First-principles data

Cd5Hg2Te7 (Cm)
functional: vdW-DF-cx
calculated occupied-unoccupied gap: 0.179 eV

As4 Ca3 Cu2 Mg2 (P3̄m1, #164), Ca-site Sc (ScCa) (9-fold site), 1-in-9 replacement
functional: DFT (PBEsol)
remark: doubtful: the moment doesn't fit the electron count, so bands are partly filled on this k-mesh
calculated occupied-unoccupied gap: 0.000 eV

In3NP2 (P3m1)
functional: LAK
calculated occupied-unoccupied gap: 0.000 eV

P1 Sc1 Se1 (P4/nmm, #129)
functional: HISS
calculated occupied-unoccupied gap: 0.000 eV

Al1 In6 Sb7 (Imm2, #44), neutral vacant In site (VIn) (site 3 of 3), 28-atom simulation cell
functional: DFT (r2SCAN)
calculated occupied-unoccupied gap: 0.000 eV

Fe3 Ga1 Sn2 (P6/mmm, #191), neutral antisite Sn on the Ga sublattice (SnGa), 36-atom simulation cell
functional: r2SCAN+rVV10
calculated occupied-unoccupied gap: 0.000 eV

M-gadolinium orthotantalate, Ta-site Cr (CrTa), 1-in-4 replacement
functional: PBE0
calculated occupied-unoccupied gap: 3.277 eV
total spin moment ms of the cell: 29 Bohr magnetons
largest local spin magnetic moment μ_spin: 6.848 Bohr magnetons

1T-stannic selenide (P3̄m1, #164)
functional: DFT (LDA)
calculated occupied-unoccupied gap: 0.181 eV
calculated largest energy gap near the Fermi level: 0.494 eV
measured: band gap 0.97 eV (trigonal)

Hf1 Pt1 Si1 (Pnma, #62), Pt-site Mn (MnPt), 1-in-8 replacement
functional: hybrid DFT (HSE06)
remark: doubtful: the cell isn't fully relaxed
calculated occupied-unoccupied gap: 0.000 eV
total spin moment ms of the cell: 3.5 Bohr magnetons
largest local spin magnetic moment μ_spin: 3.712 Bohr magnetons

Cd3 S4 Te2 Zn3 (P3m1, #156), Te-site Sb (SbTe) (site 2 of 2), 1-in-8 replacement
functional: DSH
calculated occupied-unoccupied gap: 0.000 eV

Cu1 La1 O3 (P2₁/c, #14), neutral vacant O site (VO) (site 3 of 3), 40-atom simulation cell
functional: r2SCANh
calculated occupied-unoccupied gap: 0.945 eV

In4Ga3Sb7 (R3), neutral Ga vacancy, 28-atom cell
functional: DFT (PBEsol)
calculated occupied-unoccupied gap: 0.000 eV

In5GaSb6 (P1)
functional: DFT (LDA)
calculated occupied-unoccupied gap: 0.000 eV

delafossite silver aluminium oxide (R3̄m, #166), Al-site Ni (NiAl), 25% Ni substitution
functional: DFT (PBEsol)
calculated occupied-unoccupied gap: 0.000 eV

ordered Sn₀.₃₇₅Ge₀.₂₅Si₀.₃₇₅ (Pmm2, #25), neutral antisite Si on the Sn sublattice (SiSn) (site 2 of 3), 32-atom simulation cell
functional: DFT (PBEsol)
calculated occupied-unoccupied gap: 0.000 eV

Au1 Cr1 F6 (R3̄, #148), Cr-site Cd (CdCr), 1-in-4 replacement
functional: r2SCAN+rVV10
calculated occupied-unoccupied gap: 0.000 eV

Na1 Rh1 Se2 (R3̄m, #166), neutral antisite Rh on the Se sublattice (RhSe), 28-atom simulation cell
functional: r2SCAN50
calculated occupied-unoccupied gap: 3.678 eV
total spin moment ms of the cell: 1 Bohr magnetons
largest local spin magnetic moment μ_spin: 1.152 Bohr magnetons

Ga3BP4 (P-4m2), Hg substituting for Ga (site 2 of 2), 1 in 12
functional: DD-r2SCANH
calculated occupied-unoccupied gap: 0.000 eV
largest local spin magnetic moment μ_spin: 0.127 Bohr magnetons

Hf2PtS3Se3, neutral S vacancy (site 2 of 3) in a sheet, 27-atom cell
functional: WC
calculated occupied-unoccupied gap: 0.251 eV

ordered Sn₁.₅Ge₀.₅SiN₄ (R3m, #160), N-site As (AsN) (next to 2 Si and 2 Sn), 1-in-16 replacement
functional: DFT (r2SCAN)
calculated occupied-unoccupied gap: 0.021 eV

Ga2 La5 Ru3 (I2₁3, #199), Ga-site Zn (ZnGa), 1-in-8 replacement
functional: DFT (r2SCAN)
calculated occupied-unoccupied gap: 0.000 eV

Hf1 Pt2 Se3 Te3 (Cm, #8)
functional: DFT (r2SCAN)
calculated occupied-unoccupied gap: 0.077 eV

Ba2BiTaO6 (R-3), neutral Bi-on-Ta antisite, 40-atom cell
functional: hybrid DFT (HSE06)
calculated occupied-unoccupied gap: 0.865 eV

stannite Cu₂HgSnSe₄, Cu-site Mo (MoCu), 1-in-8 replacement
functional: hybrid DFT (HSE06)
calculated occupied-unoccupied gap: 0.000 eV

hexagonal magnesium boronitride, Mg-site Pd (PdMg) (3-fold site), 1-in-24 replacement
functional: BEEF-vdW
calculated occupied-unoccupied gap: 0.000 eV

Al1 Co1 Mn2 (F4̄3m, #216), Al-site Sb (SbAl), 25% Sb substitution
functional: vdW-DF2
remark: doubtful: the moment doesn't fit the electron count, so bands are partly filled on this k-mesh
calculated occupied-unoccupied gap: 0.000 eV

Ag2 As1 In1 Te4 (I4̄, #82), As-site Pb (PbAs), 1-in-4 replacement
functional: hybrid DFT (HSE06)
calculated occupied-unoccupied gap: 0.000 eV

hexagonal gallium monotelluride (P6₃/mmc, #194), Ga-site Ag (AgGa), 1-in-16 replacement
functional: r2SCAN+D3(BJ)
calculated occupied-unoccupied gap: 0.000 eV

ordered AlP₀.₈Sb₀.₂ (I4̄, #82), neutral antisite Al on the Sb sublattice (AlSb), 40-atom simulation cell
functional: PBEsol+SOC
calculated occupied-unoccupied gap: 0.175 eV

Ag2 S1 Se2 Sn1 (Cm, #8), Ag-site Cd (CdAg), 1-in-12 replacement
functional: DFT (r2SCAN)
calculated occupied-unoccupied gap: 0.000 eV

Ca3 N3 Nb1 (Cmcm, #63), N-site O (ON) (6-fold site), 1-in-12 replacement
functional: DD-r2SCANH
calculated occupied-unoccupied gap: 0.000 eV

Al6PAs3Sb2 (P3m1), neutral P vacancy, 48-atom cell
functional: r2SCAN+D4
calculated occupied-unoccupied gap: 0.000 eV